Simulation summary

We ran r²SCAN+rVV10 on the (010) face of orthorhombic Ba2BiInS5 (space group #36) and found that its ionization potential (IP) is 5.8 eV.
When the (201) face of tetragonal PbB2Se4 (space group #97) is calculated with r²SCAN, the ionization potential (IP) is 5.6 eV.
When the (100) surface of ZnIn2Se4 (space group I-4) is calculated with r²SCAN+rVV10, the ionization potential (IP) is 6.1 eV.
We ran LDA on the (121) face of orthorhombic MgIn2S4 (space group #74) and found that its ionization potential (IP) is 6.2 eV.